Simulation summary

* Ba2CoMoO6 (space group Fm-3m), (110) surface, ending in 2 O over Ba2CoMoO2: r²SCAN+U position of filled surface states above the valence band edge 0.25 eV, tensile surface stress τ averaged over in-plane directions 0.5 N/m
* diamond-cubic carbon, Hf$_{\mathrm{i}}$ migration, 1+ charge state, unpaired electrons: 1: DFT-HSE06 (remark: In r2SCAN a form with the displaced host atom further from the guest, or the host further rearranged, lies up to 1.2 eV below the lowest compact form) barrier to long-range migration in 3D 2.50 eV
* sulvanite Cu$_{3}$VS$_{4}$ (space group P-43m, #215), point defect v$_{\mathrm{S}}$: r²SCAN with HSE06 band edges (remark: further charges may be stable) number of unpaired electrons per defect of charge +1 1, number of unpaired electrons per defect of charge 0 0.00
* Al4SnO7 (space group Pmn21), (110) surface, ending in O over Sn, from the bulk band edges: DFT-r2SCAN electron affinity χ 2.51 eV